First-principles data

| Compound | Symmetry | Case | Theory | Remark | Result |
|---|---|---|---|---|---|
| Ag1 Ga2 Pt2 | P4/mbm, tetragonal | neutral Pt<sub>Ag</sub>, 30 atoms per supercell, pure elements as reference | HSE06 | doubtful: it includes the strain energy of another functional's geometry | E<sub>f</sub> -0.23 eV |
| Au1 Co4 Sc1 | F-43m, cubic | Ga<sub>Au</sub>, on 1 of 4 sublattice sites | PBEsol | doubtful | total spin moment m<sub>s</sub> of the cell 20.34 Bohr magnetons |
| V7 W6 | R-3m, rhombohedral | - | PET-OMat-S (machine-learned potential) | without LO-TO splitting | highest-frequency Γ mode without LO–TO splitting 409 cm-1 |
| B2 C1 Ni2 Yb1 | I4/mmm, tetragonal | Fe<sub>Ni</sub>, 25% Fe doping | r2SCAN | doubtful: the average over energy may be far from the value at the Fermi level itself, and can even change the other way | density of electronic states g(E) within roughly 0.4 eV on either side of the Fermi level 1.569 states/eV per atom |
| L12 YTl<sub>3</sub> | - | (1 1 1) surface plane, 10.8 Å thick film | HSE06 | doubtful | density of electronic states g(E) within roughly 0.2 eV on either side of the Fermi level 0.495 states/eV per atom |
| Mg2CdZnS4 | I-42m | Sb substituting for Cd, 1 in 5 | r2SCAN | - | total spin moment m<sub>s</sub> of the cell 1 Bohr magnetons; maximum atom-resolved spin moment 0.317 Bohr magnetons |
| ordered SnS<sub>0.8</sub>Se<sub>1.2</sub> | P3m1, trigonal | In<sub>Sn</sub> (site 4 of 5), on 1 of 15 sublattice sites | PET-OMat-S+D3(BJ) (machine-learned potential) | - | ΔE<sub>sub</sub> 0.40 eV |
| Ba1 Ga2 Pd5 | Immm, orthorhombic | - | r2SCAN | - | density of electronic states g(E) within roughly 0.2 eV on either side of the Fermi level 0.280 states/eV per atom |
| Cs2TlAs | Amm2 | (010) surface, 11.2 Å film | HSE12 | - | EA 1.33 eV |
| monoclinic GeO2 | P21/c | (001) surface, 4.4 Å film | r²SCAN+rVV10 | - | E<sub>vac</sub> − E<sub>VBM</sub> 7.37 eV |
| Al1 Sc1 Zr1 | I4mm, tetragonal | (1 1 0) surface plane, 11.1 Å thick film | PBEsol | - | specific surface energy 1.62 J/m2 |
| Ba3Be3AsP2H3 | R3 | - | SCAN+rVV10 | - | formation energy -0.83 eV atom⁻¹ |